Crystal & Symmetry & System & Functional & Remark & Equilibrium activation energy of diffusion by Mo vacancies, from its most stable site (Mo-rich) [eV] & Equilibrium activation energy of diffusion by Si vacancies, from its most stable site (Mo-rich) [eV] & Equilibrium activation energy of diffusion by Mo vacancies, from its most stable site (Si-rich) [eV] & Equilibrium activation energy of diffusion by Si vacancies, from its most stable site (Si-rich) [eV] \\
\hline
MoSi$_2$ & I4/mmm & Pd solute, chemical-potential range limited by precipitation of the pure elements or by vacancies forming spontaneously, without other compounds as competing phases & optB86b-vdW on r2SCAN geometries & the same calculation in r2SCAN missed its lab check; may not be converged with the cell's size; this route is in doubt & 9.96 & 2.36 & 7.87 & 4.39 \\